optB86b-vdW run on a 6-layer stack of WSe2 in AbA CaC AbA BcB CaC AbA stacking, sites lettered from the bottom, anions in capitals (remark: not checked against measurements) finished: valence band maximum relative to the vacuum above = -5.128 eV, conduction band minimum relative to the vacuum above = -4.119 eV
rev-vdW-DF2 run on a 6-layer stack of WS2 in AbA BcB CaC AbA CaC AbA stacking, sites lettered from the bottom, anions in capitals (remark: not checked against measurements) finished: valence band maximum relative to the vacuum above = -5.387 eV, conduction band minimum relative to the vacuum above = -4.361 eV